[HISS] Hf2ZrMoC4 (Pmmm) (remark: doubtful: the average over energy may be far from the value at the Fermi level itself, and can even change the other way): density of electronic states g(E) within roughly 0.2 eV on either side of the Fermi level = 0.269 states/eV per atom
[TM] cubic Mn4Pt4BiSb3 (P-43m, #215): theoretical energy gap = 0.00 eV
[r²SCAN+D3(BJ)] CdI2-type HfSe2, [11-20] axis strained uniaxially by -2.4%: V/N = 24.7 Å3/atom
[r²SCAN+rVV10] monoclinic Fr2Rb2CuAg3Te4 (Cm, #8): formation energy per atom = -0.71 eV/atom
[hybrid DFT (HSE06)] orthorhombic La2NiSi3 (Pmm2, #25), constrained to the Sr2NiSi3 lattice: density of electronic states g(E) within roughly 0.2 eV on either side of the Fermi level = 0.451 states/eV per atom
[DFT (r2SCAN)] HfSeH2 (R3m), -0.75% biaxial strain in the (0001) plane: E(ε) − E(0) = 1.286 meV per atom, mean in-plane stress (negative in compression) = -2.337 GPa
[TASK] trigonal SrBeSbH (P3m1, #156): theoretical minimum vertical band gap = 2.926 eV
[PET-OMat-S (machine-learned potential)] orthorhombic ZrCu2Ni2Ga (Imm2, #44), +1% equibiaxial strain in (001), other strain components zero (remark: without LO-TO splitting): top zone-centre optical mode = 346 cm-1
[DFT (PBEsol)] orthorhombic BaSr2O3 (Immm, #71): Hill shear modulus = 49.77 GPa, VRH Young's modulus = 125.4 GPa, ν (Hill average) = 0.260, aggregate compressional wave velocity VP = 5.284 km/s, polycrystalline shear wave velocity = 3.010 km/s
[MACE-MPA-0 (machine-learned potential)] tetragonal Zn9Li (P4/mmm, #123): formation energy per atom = -0.04 eV/atom
[DFT (r2SCAN)] orthorhombic Pt2Ni2CuRu3 (Fmmm, #69), +2% equibiaxial strain in (001), other strain components zero: lowest ω_opt(Γ) (< 0 if imaginary) = 49.11 cm-1
[r²SCAN+D3(BJ)-ATM] Rb2KTeH (P4/mmm), +2% uniaxial strain along [100]: V/N = 33.4 Å3/atom
[DFT (r2SCAN)] TiAl5 (C2/m): D_calc = 3.159 g/cm^3, ⟨dNN⟩ = 2.784 Å, a = 5.021 Å, b = 8.489 Å, c-axis length = 4.838 Å, conventional unit-cell parameter β = 111.3 degrees
[DFT (PBEsol)] tetragonal Sr2InO4 (I4/mmm, #139): bulk modulus B = 99 GPa
[SevenNet-0 (machine-learned potential)] Ta6Zn2GaAl3 (C2): V/N = 16.5 Å3/atom
[PET-OMAD-S (machine-learned potential)] tetragonal ScTiCu4SiAl (P4/mmm, #123): Hill shear modulus = 36.40 GPa, VRH Young's modulus = 99.60 GPa, elastic stiffness coefficient c11 = 196.0 GPa, elastic stiffness coefficient c12 = 67.47 GPa, elastic stiffness coefficient c13 = 117.5 GPa, elastic stiffness coefficient c33 = 136.4 GPa
[DFT (r2SCAN)] CaSn2S3 (I4/mmm): V/N = 24.2 Å3/atom
[DFT (r2SCAN)] tetragonal KLiB2O4 (I-4, #82): theoretical energy gap = 6.67 eV
[WC] tetragonal BeZnSe2 (P-4m2, #115), [001] axis strained uniaxially by -2%: theoretical energy gap = 2.31 eV
[hybrid DFT (HSE06)] rhombohedral NaLi2BiI6 (R3, #146): theoretical energy gap = 3.48 eV
[hybrid DFT (HSE06)] cubic AgNi4Sn (F-43m, #216): density of electronic states g(E) within roughly 0.2 eV on either side of the Fermi level = 0.647 states/eV per atom, elastic stiffness coefficient c11 = 175.5 GPa, elastic stiffness coefficient c12 = 144.1 GPa, elastic stiffness coefficient c44 = -0.06 GPa
[DFT (PBEsol)] rhombohedral Be2CdZn2S5 (R3m, #160), constrained to the Be2CdZn2Se5 lattice (remark: without LO-TO splitting): top zone-centre optical mode = 543 cm-1
[PBEsol+DMFT] monoclinic SrTiO3 (P21/m, #11), [001] axis strained uniaxially by +1.5%: maximum long-time d-shell magnetic moment in the paramagnetic phase = 0.046 μ_B, maximum equal-time d-shell moment = 1.197 μ_B
[DFT (PBEsol)] K2N3Br (P4/mbm) (remark: without LO-TO splitting): top zone-centre optical mode = 2189 cm-1
[MACE-MPA-0 (machine-learned potential)] cubic ScHfRuCu (F-43m, #216): formation energy per atom = -0.45 eV/atom
[TPSS] SrAg2Y (Fm-3m): formation energy per atom = -0.17 eV/atom
[PBEsol+D3(BJ)] hexagonal LiBeAs (P63mc, #186): theoretical minimum vertical band gap = 1.730 eV
[DFT (LDA)] cubic Cs2OsZnC6N6 (Fm-3m, #225): mh* (harmonic average over directions) = 1.444 m_e
[SCAN] tetragonal Sr2Pd (I4/mcm, #140): theoretical energy gap = 0.00 eV
[PET-OMat-S (machine-learned potential)] cubic Au2In (Fd-3m, #227): formation energy per atom = -0.09 eV/atom
[HISS] Pd3Te2 (R32): density of electronic states g(E) within roughly 0.2 eV on either side of the Fermi level = 0.270 states/eV per atom
[DFT (PBEsol)] tetragonal Mg2YCo2 (I4/mmm, #139) (remark: without LO-TO splitting): top zone-centre optical mode = 347 cm-1